Computed values

Q: What does r²SCAN give for Pr2AuP3 [Pnma]?
A: The ρ is 7.06 g/cm3, the E_hull (compound itself excluded from the hull) is 35 meV per atom and the Fermi-level density of states is 0.09 per eV per atom.